Crystal & Space group & Case & Functional & Remark & Result \\
\hline
ScHf₂Zr₃N₆ & C2/m & - & HSE & - & density of states within about 0.4 eV of the Fermi energy 0.234 states/eV per atom \\
Ag₃Cu₄ & P1 & - & HSE03 & - & density of states within about 0.4 eV of the Fermi energy 0.237 states/eV per atom \\
Ti2Ni9Sb & P4/mmm & - & SOGGA & - & density of states within about 0.4 eV of the Fermi energy 0.466 states/eV per atom \\
Ti₄Cu₃Al & P4mm & neutral vacancy on the Ti sublattice (site 4 of 4), calculated in a cell of 32 atoms & GGA-PBEsol & - & density of states within about 0.4 eV of the Fermi energy 0.646 states/eV per atom \\
Fe₂Co₂PtNi₃ & Pmm2 & neutral vacancy on the Fe sublattice (next to 2 Co, 6 Ni and 4 Pt), calculated in a cell of 32 atoms & r²SCAN & - & density of states within about 0.4 eV of the Fermi energy 0.690 states/eV per atom; spin polarisation near the Fermi level -60.68 %; net spin magnetization integrated over the cell 45.67 μ_B; largest atomic spin magnetic moment 3.256 μ_B \\
ZrMnGa₅ & P4/mmm & Al replacing Ga (12-fold site), on 1 of 20 sublattice sites & HSE & - & density of states within about 0.4 eV of the Fermi energy 0.309 states/eV per atom; spin polarisation near the Fermi level -8.46 %; net spin magnetization integrated over the cell 10.53 μ_B; largest atomic spin magnetic moment 3.093 μ_B \\
Pt₂Ge & P31m & Pb replacing Pt (11-fold site), on 1 of 18 sublattice sites & GGA-PBEsol & - & density of states within about 0.4 eV of the Fermi energy 0.229 states/eV per atom \\
BaGa₃Si & I4mm & - & r2SCAN+SOC & - & density of states within about 0.4 eV of the Fermi energy 0.230 states/eV per atom \\
La₅AuSn₂ & Pbam & Ge replacing Sn, on 1 of 8 sublattice sites & BEEF-vdW & - & density of states within about 0.4 eV of the Fermi energy 1.124 states/eV per atom \\
Nb₂Pt₃S₆Se₄ & P3m1 & Ta replacing Nb (next to 6 S), on 1 of 6 sublattice sites & HSE & - & density of states within about 0.4 eV of the Fermi energy 0.220 states/eV per atom \\
Hf3Ti2W3C4 & P3m1 & neutral Ti-on-W antisite (site 1 of 3), 48-atom cell & r²SCAN & - & density of states within about 0.4 eV of the Fermi energy 0.675 states/eV per atom \\
Mg₃MoN₃ & Cmcm & Ge replacing N (site 2 of 2), on 1 of 12 sublattice sites & GGA-PBEsol & doubtful: the cells may differ in a second way, such as a distortion that only some of them made, so their differences needn't come from the stated change & density of states within about 0.4 eV of the Fermi energy 0.331 states/eV per atom \\
AgSnBi & R-3m & neutral interstitial Ag, calculated in a cell of 24 atoms & HSE & - & density of states within about 0.4 eV of the Fermi energy 0.246 states/eV per atom \\
Ba₂Sr₄MgIn & P4mm & - & GGA-PBEsol & - & density of states within about 0.4 eV of the Fermi energy 1.108 states/eV per atom \\
Hf₄FeGa & P4/mcc & Pb replacing Ga, on 1 of 4 sublattice sites & HSE03 & - & density of states within about 0.4 eV of the Fermi energy 0.723 states/eV per atom \\
cubic Laves phase PuRu₂ & - & Mn replacing Ru, on 1 of 16 sublattice sites & GGA-PBEsol & - & density of states within about 0.4 eV of the Fermi energy 2.229 states/eV per atom; spin polarisation near the Fermi level 60.58 %; net spin magnetization integrated over the cell 34.62 μ_B; largest atomic spin magnetic moment 4.589 μ_B \\
Co₃Sn₂S₂ & R-3m & neutral vacancy on the Sn sublattice (6-fold site), calculated in a cell of 28 atoms & r²SCAN & - & density of states within about 0.4 eV of the Fermi energy 0.430 states/eV per atom; spin polarisation near the Fermi level 4.66 %; net spin magnetization integrated over the cell 0.198 μ_B; largest atomic spin magnetic moment 0.131 μ_B \\
Ta₃MoAsP₃ & Amm2 & vanadium replacing Mo, doped with 16.7% vanadium & r²SCAN & - & density of states within about 0.4 eV of the Fermi energy 0.311 states/eV per atom \\
Mg8Ag6AlGa & I4/mmm & - & MS1 & - & density of states within about 0.4 eV of the Fermi energy 0.292 states/eV per atom \\
RuIrNi₂Al₄ & R-3m & Cu replacing Ir, on 1 of 4 sublattice sites & optB88-vdW & - & density of states within about 0.4 eV of the Fermi energy 0.442 states/eV per atom \\
Sc₁₇TiC₁₂ & C2 & - & GGA-PBEsol & - & density of states within about 0.4 eV of the Fermi energy 0.667 states/eV per atom \\
FeRh₂Al₃ & P4/mmm & - & DFT-LDA & - & density of states within about 0.4 eV of the Fermi energy 0.557 states/eV per atom \\
ThSi2-type YSi2 & I41/amd & - & rev-vdW-DF2 & - & density of states within about 0.4 eV of the Fermi energy 0.440 states/eV per atom \\
Ba₂PdCuAl₆ & R-3m & neutral vacancy on the Cu sublattice, calculated in a cell of 40 atoms & GGA-PBEsol & - & density of states within about 0.4 eV of the Fermi energy 0.352 states/eV per atom \\
Co5Ni2Ge4 & P3m1 & - & r²SCAN & - & density of states within about 0.4 eV of the Fermi energy 0.615 states/eV per atom; spin polarisation near the Fermi level -32.26 %; largest atomic spin magnetic moment 1.982 μ_B \\
Zr₆Al₂P & P31m & - & HSE & - & density of states within about 0.4 eV of the Fermi energy 0.679 states/eV per atom \\
CaMgSn₆ & P4/mmm & - & DFT-LDA & - & density of states within about 0.4 eV of the Fermi energy 0.466 states/eV per atom \\
MgZr₂In & P4/mmm & Ga replacing In, on 1 of 8 sublattice sites & r²SCAN & - & density of states within about 0.4 eV of the Fermi energy 0.773 states/eV per atom \\
Pt2Cu3 & Pm & neutral N interstitial, 30-atom cell & r²SCAN & - & density of states within about 0.4 eV of the Fermi energy 0.519 states/eV per atom \\
BaSrFe₄Se₈ & P4/m & - & LAK & not the ground state & density of states within about 0.4 eV of the Fermi energy 0.551 states/eV per atom; spin polarisation near the Fermi level 36.25 %; largest atomic spin magnetic moment 2.891 μ_B \\
Sc₂Ir₃Sn₂ & R3m & neutral Sn on the Ir site (site 2 of 3), calculated in a cell of 28 atoms & DFT-LDA & - & density of states within about 0.4 eV of the Fermi energy 0.320 states/eV per atom \\
Ca₃AlO & Pm-3m & Fe replacing Al, doped with 12.5% iron & BLYP+SOC & - & density of states within about 0.4 eV of the Fermi energy 0.649 states/eV per atom; largest atomic spin magnetic moment 2.363 μ_B; max. abs. orbital moment on a single atom 0.205 μ_B \\